Simulation summary

Within ωB97M(2)//PBE0-D3(BJ), the gas-phase reaction Si(OEt)4 + H2S → Si(OEt)3(SH) + EtOH (remark: not checked against measurements; the barrier from the reactants' complex may be much higher) is found to have an activation enthalpy at 298 K (one step, from separated reactants) of 124.9 kJ/mol.

Within ωB97M-V//ωB97X-D3(BJ), the gas-phase protolysis Ir(acac)3 + HCl → Ir(acac)2Cl + Hacac (Hacac: acetylacetone (enol), acac: acetylacetonate) (remark: this method missed its lab check on activation energies) is found to have an activation enthalpy at 298 K (from separated reactants, singlet path) of 108.5 kJ/mol.

Within PBE0-D3(BJ)//ωB97X-D3(BJ), the gas-phase reaction Hf(N(CH3)2)3Cp + HOSiH2OSiH2OH → Hf(OSiH2OSiH2OH)(N(CH3)2)3 + CpH (second reactant: a molecular model of a pair of neighbouring silanols; surface modeled: silica) (remark: not checked against measurements; a proton relay through the neighboring OH wasn't searched, and can be far lower; another of the model's groups binds in the highest saddle, which may lie too low) is found to have an activation enthalpy at 298 K (from separated reactants, singlet path) of 8.3 kJ/mol.

the gas-phase reaction MoOF3 + SiH4 → Mo(O)HF2 + SiH3F was studied in ωB97M(2)//PBE0-D3(BJ) (remark: not checked against measurements), where its activation enthalpy at 298 K (one step, from separated reactants) equals 17.1 kJ/mol.

the gas-phase reaction SiH3(OPh) → SiH2 + phenol was studied in r2SCAN-D4//PBE0-D3(BJ) (remark: not checked against measurements; the saddle lies below the separated products), where its activation enthalpy at 298 K (one step) equals 310.8 kJ/mol.

the homogeneous gas-phase protolytic reaction between Ga(CH3)3 and HI producing Ga(CH3)2I and CH4 was studied in CCSD(T)//ωB97X-D3(BJ) (remark: the same calculation in ωB97M-V missed its lab check on activation energies; its basis overbinds saddles with such heavy atoms, so the barrier is probably too low), where its activation enthalpy at 298 K (from separated reactants, singlet path) equals 14.2 kJ/mol.

the gas-phase reaction Al(MeCp)(CH3)2 → AlH(CH3)2 + cyclo[C(CH2)CHCHCHCH] was studied in r2SCAN-D4//PBE0-D3(BJ) (remark: the same calculation in ωB97M-V missed its lab check on main-group barriers; the saddle lies below the separated products; a bond opens before this saddle, over an unknown barrier), where its activation enthalpy at 298 K (one step) equals 167.1 kJ/mol.

Within ωB97M-V//ωB97X-D3(BJ), the gas-phase reaction MoOF4 + Si(OCH3)(OSiH3)3 → MoO(OSi(OSiH3)3)F3 + CH3F (second reactant: a molecular model of a methoxy group; surface modeled: silica) (remark: not checked against measurements) is found to have an activation enthalpy at 298 K (from separated reactants, singlet path) of 184.1 kJ/mol.

Within PBE0-D3(BJ), the gas-phase reaction Ga(NEt2)3 → GaH(NEt2)2 + EtN=CHMe (remark: not checked against measurements) is found to have an activation enthalpy at 298 K (one step) of 160.0 kJ/mol and an activation entropy at 298 K and 1 bar (one step) of -10 J/(mol K).

Within PBE0-D3(BJ)//ωB97X-D3(BJ), the homogeneous gas-phase protolytic reaction between SiF4 and HCl producing SiClF3 and HF (remark: the same calculation in ωB97M-V missed its lab check on activation energies) is found to have an activation enthalpy at 298 K (from separated reactants, singlet path) of 144.3 kJ/mol.

Within CCSD(T)//PBE0-D3(BJ), the gas-phase reaction SiF3(OiPr) → SiF3(OH) + propene (remark: not checked against measurements) is found to have an activation enthalpy at 298 K (one step) of 233.3 kJ/mol.

the gas-phase reaction Te(iPr)2 + NH3 → Te(iPr)(NH2) + C3H8 was studied in r2SCAN-D4//PBE0-D3(BJ) (remark: not checked against measurements; the barrier from the reactants' complex may be much higher), where its activation enthalpy at 298 K (one step, from separated reactants) equals 222.2 kJ/mol.

the gas-phase reaction Pt(CH2CHCH2)2 → PtH(CH2CHCH2) + CH2CCH2 was studied in r2SCAN+rVV10//PBE0-D3(BJ) (remark: the same calculation in ωB97M-V missed its lab check on main-group barriers; the saddle lies below the separated products; a bond opens before this saddle, over an unknown barrier), where its activation enthalpy at 298 K (one step) equals 128.0 kJ/mol.

the gas-phase reaction Ru(CH2CHCH2)2(cod) → Ru(cod) + CH2CHCH2CH2CHCH2 (cod: 1,5-cyclooctadiene) was studied in ωB97M-V//PBE0-D3(BJ) (remark: this method missed its lab check on main-group barriers; the saddle lies below the separated products), where its activation enthalpy at 298 K (one step) equals 243.6 kJ/mol.

the gas-phase reaction TaF5 + H2 → TaHF4 + HF was studied in PBE0-D3(BJ) (remark: not checked against measurements; the saddle lies below the separated products), where its activation enthalpy at 298 K (one step, from separated reactants) equals 139.9 kJ/mol and its activation entropy at 298 K and 1 bar (one step, from separated reactants) equals -109 J/(mol K).

the gas-phase reaction Co(MeCp)2 + H2 → Co(MeCp)H + MeCpH was studied in r2SCAN-D4//PBE0-D3(BJ) (remark: not checked against measurements; the saddle lies below the separated products; a ground state's spin is unsure; the products need a change of spin; oxidative addition wasn't searched), where its activation enthalpy at 298 K (one step, from separated reactants) equals 129.4 kJ/mol.

the gas-phase reaction Rh(EtCp)(chd) → Rh(cyclo[CH2CHCHCHCHCH]) + cyclo[C(CH2CH3)CHCH2CHCH] (chd: 1,3-cyclohexadiene) was studied in r2SCAN-D4//PBE0-D3(BJ) (remark: the same calculation in ωB97M-V missed its lab check on main-group barriers; the saddle lies below the separated products; a bond opens before this saddle, over an unknown barrier), where its activation enthalpy at 298 K (one step) equals 257.5 kJ/mol.

the gas-phase reaction Bi(OEt)3 + H2O → Bi(OH)(OEt)2 + EtOH was studied in ωB97M-V//PBE0-D3(BJ) (remark: not checked against measurements; the barrier from the reactants' complex may be much higher), where its activation enthalpy at 298 K (one step, from separated reactants) equals 13.8 kJ/mol, its Gibbs energy of activation at 298 K and 1 bar (one step, from separated reactants) equals 64 kJ/mol, its Gibbs energy of activation at 500 K and 1 bar (one step, from separated reactants) equals 98 kJ/mol and its Gibbs energy of activation at 700 K and 1 bar (one step, from separated reactants) equals 132 kJ/mol.

Within ωB97M-V//PBE0-D3(BJ), the gas-phase reaction Bi(OtBu)3 + NH3 → Bi(NH2)(OtBu)2 + tBuOH (remark: not checked against measurements; the barrier from the reactants' complex may be much higher) is found to have an activation enthalpy at 298 K (one step, from separated reactants) of 63.6 kJ/mol, a Gibbs energy of activation at 298 K and 1 bar (one step, from separated reactants) of 114 kJ/mol, a Gibbs energy of activation at 500 K and 1 bar (one step, from separated reactants) of 148 kJ/mol and a Gibbs energy of activation at 700 K and 1 bar (one step, from separated reactants) of 181 kJ/mol.

Within rev-vdW-DF2//PBE0-D3(BJ), the gas-phase reaction Si(CH3)3(OH) → Si(CH3)2(O) + CH4 (remark: the same calculation in ωB97M-V missed its lab check on main-group barriers) is found to have an activation enthalpy at 298 K (one step) of 230.9 kJ/mol.

the gas-phase oxidative addition of CH3OH to CuCl to form CuH(CH3O)Cl was studied in r2SCAN-D4//ωB97X-D3(BJ) (remark: the same calculation in ωB97M-V missed its lab check on activation energies), where its activation enthalpy at 298 K (from separated reactants, triplet path) equals 188.4 kJ/mol.

Within rev-vdW-DF2//PBE0-D3(BJ), the gas-phase reaction Ti(CH3)2Cp2 → Ti(CH2)Cp2 + CH4 (remark: the same calculation in ωB97M-V missed its lab check on main-group barriers) is found to have an activation enthalpy at 298 K (one step) of 106.3 kJ/mol.

the gas-phase reaction Zn(C2H5)(dmap) → ZnH(C2H5) + CH3N(CH3)CH2C(CH3)O (dmap: 1-dimethylamino-2-propoxide) was studied in optB88-vdW//PBE0-D3(BJ) (remark: the same calculation in ωB97M-V missed its lab check on main-group barriers; the saddle lies below the separated products), where its activation enthalpy at 298 K (one step) equals 127.5 kJ/mol.

Within PW6B95-D3(BJ)//ωB97X-D3(BJ), the homogeneous gas-phase protolytic reaction between Al(CH3)2Cl and N2H4 producing Al(NH2NH)(CH3)Cl and CH4 (remark: the same calculation in ωB97M-V missed its lab check on activation energies) is found to have an activation enthalpy at 298 K (from separated reactants, singlet path) of 15.4 kJ/mol.